Relaxed structures from a DFT study of the aqueous equilibrium [Co(H2O)6]²⁺ + C6H15NO3 ⇌ [Co(C6H15NO3)(H2O)2]²⁺ + 4 H2O; ligand, in any protonation state: triethanolamine

They can include metastable forms and fragments. Learned potentials proposed many of the starting structures.

A dissolved species (6 C, 1 Co, 21 H, 1 N and 6 O atoms, charge +2, quartet), relaxed in B3LYP-D4 in a continuum of water:
35
pbc="F F F"
Co 0.397 -0.631 -1.003
N -0.444 0.105 0.906
C -0.782 1.554 1.029
C 0.322 2.583 0.868
O 0.791 2.658 -0.49
C -1.713 -0.666 1.069
C -2.438 -0.843 -0.246
O -1.518 -1.52 -1.127
C 0.556 -0.299 1.928
C 1.003 -1.742 1.761
O 1.333 -1.946 0.375
H -1.573 1.772 0.299
H -1.21 1.716 2.034
H -0.113 3.553 1.152
H 1.174 2.389 1.539
H -1.478 -1.66 1.464
H -2.372 -0.169 1.799
H -3.336 -1.462 -0.1
H -2.732 0.117 -0.695
H 1.428 0.358 1.822
H 0.154 -0.163 2.947
H 0.225 -2.46 2.057
H 1.892 -1.92 2.385
O -0.381 0.92 -2.273
O 1.079 -1.721 -2.689
O 2.252 0.447 -0.953
H 1.2 3.523 -0.645
H -1.884 -1.566 -2.025
H 1.403 -2.892 0.172
H -0.108 1.759 -1.838
H 0.043 0.934 -3.146
H 0.407 -2.177 -3.222
H 1.774 -2.38 -2.526
H 2.693 0.445 -1.817
H 1.957 1.381 -0.812

A dissolved species (6 C, 1 Co, 19 H, 1 N and 5 O atoms, charge +2, quartet), relaxed in B3LYP-D4 in a continuum of water:
32
pbc="F F F"
Co -0.675 0.884 -0.356
N 0.475 -0.874 0.289
C -0.089 -2.051 -0.418
C -1.599 -1.96 -0.493
O -1.901 -0.67 -1.065
C 1.871 -0.588 -0.112
C 1.95 -0.121 -1.556
O 0.956 0.906 -1.733
C 0.34 -1.025 1.761
C 0.056 0.303 2.43
O -1.074 0.878 1.733
H 0.311 -2.074 -1.438
H 0.211 -2.989 0.079
H -1.996 -2.755 -1.141
H -2.072 -2.035 0.498
H 2.25 0.201 0.551
H 2.512 -1.478 0.019
H 2.95 0.292 -1.757
H 1.76 -0.937 -2.268
H -0.499 -1.704 1.962
H 1.246 -1.48 2.192
H -0.198 0.152 3.489
H 0.912 0.991 2.359
O 0.349 2.767 0.157
O -2.091 2.223 -1.126
H -2.588 1.968 -1.921
H 1.208 2.783 -0.296
H -1.296 1.742 2.117
H -2.859 -0.519 -1.091
H -1.78 3.13 -1.281
H 0.547 2.944 1.091
H 0.814 1.099 -2.673

A dissolved species (6 C, 1 Co, 25 H, 1 N and 8 O atoms, charge +2, quartet), relaxed in B3LYP-D4 in a continuum of water:
41
pbc="F F F"
Co -1.035 0.972 1.619
N 0.861 -0.884 -1.457
C -0.098 -1.729 -2.263
C -1.126 -2.49 -1.434
O -1.843 -1.667 -0.53
C 1.831 -0.207 -2.385
C 2.561 0.958 -1.746
O 1.676 2.01 -1.365
C 1.539 -1.609 -0.31
C 1.22 -0.926 1.021
O -0.158 -0.729 1.172
H -0.599 -1.031 -2.945
H 0.505 -2.435 -2.852
H -1.837 -2.93 -2.149
H -0.656 -3.327 -0.892
H 1.253 0.145 -3.25
H 2.543 -0.971 -2.726
H 3.095 0.657 -0.835
H 3.306 1.323 -2.471
H 2.618 -1.627 -0.502
H 1.178 -2.643 -0.312
H 1.637 -1.576 1.815
H 1.766 0.034 1.075
O -0.098 1.089 3.589
O -1.996 1.044 -0.345
O -2.818 -0.104 2.287
O 0.461 2.338 0.994
O -2.156 2.696 2.269
H 0.285 -0.141 -1.03
H -1.206 -1.414 0.217
H 1.249 2.393 -2.147
H 0.156 0.217 3.931
H -0.663 1.476 4.277
H -2.076 0.107 -0.648
H -2.899 1.396 -0.335
H -3.019 -0.859 1.709
H -2.731 -0.487 3.175
H 0.911 2.167 0.127
H 1.17 2.449 1.645
H -3.065 2.767 1.937
H -1.74 3.551 2.07

A dissolved species (6 C, 1 Co, 23 H, 1 N and 7 O atoms, charge +2, quartet), relaxed in B3LYP-D4 in a continuum of water:
38
pbc="F F F"
Co 0.199 0.922 0.959
N -0.276 -0.28 -0.909
C 0.035 0.749 -1.939
C -0.626 2.089 -1.672
O -0.296 2.493 -0.327
C 0.455 -1.545 -1.217
C 1.972 -1.54 -1.27
O 2.542 -1.443 0.051
C -1.743 -0.577 -0.957
C -2.259 -1.758 -0.135
O -2.066 -1.651 1.278
H -0.279 0.398 -2.939
H 1.122 0.891 -1.96
H -0.235 2.83 -2.385
H -1.719 2.046 -1.776
H 0.107 -1.907 -2.202
H 0.165 -2.297 -0.475
H 2.272 -2.5 -1.714
H 2.377 -0.735 -1.902
H -2.287 0.326 -0.655
H -2.024 -0.789 -2.007
H -1.849 -2.714 -0.492
H -3.346 -1.792 -0.296
O -1.735 0.915 1.828
O 2.242 1.142 0.454
O 0.622 -0.916 1.971
O 0.685 2.309 2.566
H -0.886 3.203 -0.026
H 3.42 -1.854 0.06
H -1.121 -1.771 1.497
H -2.071 -0.018 1.791
H -1.733 1.174 2.763
H 2.736 1.594 1.155
H 2.625 0.234 0.369
H 0.834 -0.874 2.917
H 1.39 -1.337 1.524
H 0.667 1.912 3.452
H 0.084 3.07 2.622

A dissolved species with 12 outer waters (6 C, 1 Co, 43 H, 1 N and 17 O atoms, charge +2, quartet), relaxed in B3LYP-D4 in a continuum of water:
68
pbc="F F F"
Co 0.392 -0.453 0.573
N 1.408 -2.164 1.52
C 0.786 -3.405 0.999
C -0.713 -3.225 0.852
O -0.917 -2.03 0.091
C 2.814 -2.012 1.09
C 2.914 -1.812 -0.423
O 1.841 -0.963 -0.836
C 1.242 -2.059 2.989
C 1.047 -0.624 3.434
O -0.025 -0.064 2.649
H 1.209 -3.623 0.012
H 1.009 -4.263 1.655
H -1.145 -4.089 0.323
H -1.213 -3.13 1.83
H 3.222 -1.134 1.606
H 3.418 -2.889 1.386
H 3.883 -1.35 -0.665
H 2.849 -2.77 -0.963
H 0.351 -2.634 3.273
H 2.103 -2.503 3.516
H 0.782 -0.594 4.502
H 1.954 -0.021 3.277
O 1.78 1.24 0.91
O -0.929 0.891 -0.307
H -0.95 0.865 -1.3
H 1.965 1.773 0.099
H -0.069 0.92 2.808
H -1.869 -1.934 -0.171
H -0.889 1.848 -0.033
H 1.431 1.872 1.567
H 2.003 -0.456 -1.678
O -3.831 3.288 0.781
H -4.401 3.533 0.036
H -3.825 2.3 0.787
O 0.13 2.576 2.756
H -0.38 3.017 2.027
H 0.107 3.163 3.525
O -2.679 -0.761 3.054
H -1.711 -0.61 2.955
H -2.796 -1.712 2.905
O 1.827 0.562 -2.986
H 2.262 0.37 -3.851
H 0.851 0.563 -3.136
O -2.421 -1.551 -3.268
H -1.884 -2.348 -3.396
H -2.839 -1.664 -2.383
O -0.907 0.657 -2.987
H -1.328 1.366 -3.498
H -1.454 -0.16 -3.15
O 0.38 4.702 -1.344
H 1.057 3.99 -1.449
H -0.025 4.801 -2.219
O 3.143 0.026 -5.333
H 2.884 -0.816 -5.74
H 2.993 0.687 -6.028
O -3.466 0.534 0.736
H -2.568 0.656 0.346
H -3.279 0.118 1.614
O -1.098 3.415 0.542
H -2.077 3.542 0.527
H -0.681 3.99 -0.146
O 2.254 2.682 -1.382
H 2.163 1.964 -2.061
H 3.164 3.007 -1.461
O -3.465 -1.75 -0.714
H -4.11 -2.42 -0.442
H -3.678 -0.926 -0.205

A dissolved species with 12 outer waters (6 C, 1 Co, 45 H, 1 N and 18 O atoms, charge +2, quartet), relaxed in B3LYP-D4 in a continuum of water:
71
pbc="F F F"
Co -0.41 0.288 0.555
N -1.586 1.104 2.262
C -1.802 2.578 2.335
C -0.594 3.494 2.445
O 0.171 3.547 1.237
C -2.925 0.461 2.125
C -3.366 0.366 0.681
O -2.362 -0.389 -0.014
C -0.888 0.602 3.472
C -0.528 -0.871 3.357
O 0.114 -1.071 2.097
H -2.386 2.872 1.453
H -2.428 2.783 3.223
H -0.99 4.498 2.667
H 0.059 3.208 3.286
H -2.873 -0.557 2.527
H -3.676 1.01 2.716
H -4.334 -0.153 0.621
H -3.467 1.356 0.211
H 0.036 1.181 3.591
H -1.504 0.762 4.375
H -1.414 -1.521 3.429
H 0.154 -1.137 4.18
O -0.84 1.941 -0.75
O 0.401 -0.995 -0.89
O 1.466 1.222 1.005
H 0.709 4.379 1.227
H -2.488 -0.313 -0.997
H 0.211 -2.037 1.886
H -0.459 2.743 -0.337
H -0.573 1.912 -1.697
H -0.229 -1.571 -1.402
H 1.123 -1.61 -0.595
H 2.121 1.229 0.266
H 1.195 2.166 1.126
O -2.453 -0.32 -2.718
H -3.313 -0.375 -3.162
H -2.065 -1.231 -2.753
O -0.505 1.49 -3.45
H -0.82 2.162 -4.073
H -1.25 0.85 -3.345
O -2.17 -3.218 0.261
H -2.271 -2.244 0.314
H -1.294 -3.399 0.665
O 0.429 -3.605 1.29
H 0.703 -4.292 1.916
H 1.19 -3.462 0.677
O 1.591 5.856 1.227
H 2.535 5.729 1.414
H 1.57 6.296 0.362
O 2.702 -2.582 -3.164
H 2.458 -1.634 -3.281
H 3.535 -2.706 -3.644
O 0.562 -4.272 -3.507
H 0.388 -4.419 -4.449
H 1.362 -3.693 -3.478
O -1.226 -2.645 -2.27
H -1.611 -3.079 -1.473
H -0.64 -3.297 -2.731
O 4.284 -0.988 0.528
H 4.113 -0.743 1.45
H 4.022 -0.195 0.004
O 2.4 -2.736 -0.386
H 3.113 -2.16 -0.008
H 2.608 -2.818 -1.344
O 1.829 0.043 -2.942
H 1.184 0.613 -3.41
H 1.285 -0.306 -2.192
O 3.355 1.133 -0.982
H 2.889 0.849 -1.81
H 3.872 1.92 -1.209

A dissolved species with 12 outer waters (6 C, 1 Co, 49 H, 1 N and 20 O atoms, charge +2, quartet), relaxed in B3LYP-D4 in a continuum of water:
77
pbc="F F F"
Co 0.058 0.717 0.516
N 1.998 -1.314 -2.53
C 1.08 -2.242 -3.292
C 0.065 -2.969 -2.423
O -0.656 -2.083 -1.583
C 2.937 -0.65 -3.5
C 3.658 0.554 -2.927
O 2.778 1.564 -2.458
C 2.69 -1.953 -1.341
C 2.355 -1.211 -0.046
O 0.968 -1.041 0.118
H 0.567 -1.607 -4.026
H 1.714 -2.965 -3.823
H -0.644 -3.463 -3.103
H 0.541 -3.756 -1.817
H 2.327 -0.344 -4.36
H 3.658 -1.41 -3.83
H 4.301 0.277 -2.079
H 4.31 0.943 -3.727
H 3.771 -1.947 -1.528
H 2.363 -2.996 -1.289
H 2.79 -1.81 0.777
H 2.873 -0.239 -0.04
O 0.851 0.887 2.553
O -0.932 0.643 -1.494
O -1.685 -0.172 1.242
O 1.668 1.972 -0.106
O -1.027 2.626 0.753
H 1.396 -0.567 -2.151
H -0.036 -1.767 -0.845
H 2.018 1.737 -3.063
H 0.761 0.055 3.086
H 0.341 1.576 3.04
H -0.878 -0.296 -1.781
H -1.905 0.801 -1.408
H -2.17 -0.826 0.695
H -1.8 -0.452 2.175
H 2.133 1.716 -0.947
H 2.366 2.047 0.588
H -2.011 2.544 0.738
H -0.77 3.253 0.037
O -3.107 -1.924 -0.429
H -3.474 -1.081 -0.776
H -2.294 -2.093 -0.962
O -2.593 -3.23 1.979
H -3.039 -4.087 2.061
H -2.926 -2.831 1.143
O -3.232 1.519 3.669
H -2.389 2.021 3.73
H -2.961 0.578 3.734
O 0.502 -1.408 3.948
H 1.128 -1.716 4.62
H 0.493 -2.096 3.221
O 3.344 1.876 2.052
H 3.491 2.701 2.538
H 2.517 1.493 2.433
O -3.646 0.729 -1.155
H -3.793 1.272 -0.341
H -4.246 1.084 -1.827
O 0.259 4.095 -1.211
H 0.132 3.659 -2.078
H 0.942 3.529 -0.792
O 0.252 -3.002 1.825
H 0.45 -2.28 1.168
H -0.721 -3.12 1.809
O -3.735 2.265 1.097
H -4.313 3.042 1.133
H -3.642 1.948 2.036
O -0.786 2.88 3.452
H -0.506 3.704 3.877
H -0.855 3.069 2.487
O 0.303 2.197 -3.38
H -0.203 1.598 -2.776
H -0.129 2.131 -4.245
O -2.249 -1.139 3.798
H -2.479 -1.959 3.307
H -1.309 -1.255 4.061
